According to DFT (PBEsol), W<sub>2</sub>ZrHfN<sub>4</sub>O<sub>4</sub> (Cm) has an excess enthalpy over a mechanical mixture of C2/m ZrWN<sub>2</sub>O<sub>2</sub> and C2/m HfWN<sub>2</sub>O<sub>2</sub> of 0.553 meV/atom.